Simulation summary

* alpha-quartz SiO2 [P3221], C on Si's site next to Ge on Si's site, charge +1, spin 1/2, about C1 symmetry, nucleus: O with 2 Si at 1.60 to 1.62 Å, 2.57 Å from the atom with the most spin: DD-PBE0 on HSE06 geometries isotropic ¹⁷O hyperfine coupling a -4.70 MHz, axial ¹⁷O hyperfine coupling b (A∥ = a + 2b) -7.52 MHz, quadrupole coupling eQVzz/h of ¹⁷O -5.50 MHz, net spin on the atom (in its Voronoi cell) 0.036 electrons
* monoclinic HfO2 [P2_1/c], Al_Hf defect, charge 0, spin 1/2, about C1 symmetry, nucleus: O with 3 Hf at 2.04 to 2.17 Å, 2.74 Å from the atom with the most spin: r²SCAN on HSE06 geometries (remark: a lower, rearranged state exists; in a test radical the isotropic part was over 25% off the all-electron value) isotropic ¹⁷O hyperfine coupling a -11.6 MHz, axial ¹⁷O hyperfine coupling b (A∥ = a + 2b) -9.37 MHz
* alpha-Al2O3 [R-3c], N_O–N_O center, charge +1, spin 1/2, about C1 symmetry, nucleus: O with 4 Al at 1.83 to 2.03 Å, 2.87 Å from the atom with the most spin: DFT-HSE06 isotropic ¹⁷O hyperfine coupling a -6.26 MHz, axial ¹⁷O hyperfine coupling b (A∥ = a + 2b) -2.97 MHz, quadrupole coupling eQVzz/h of ¹⁷O 2.27 MHz, field-gradient asymmetry η 0.51, net spin on the atom (in its Voronoi cell) 0.017 electrons, net s spin on the atom (in its PAW sphere) 0.001 electrons